crystal  symmetry  theory  hole effective mass mh* harmonically averaged over directions [mₑ]
ZnSnO3  R32  DFT (LDA)  1.615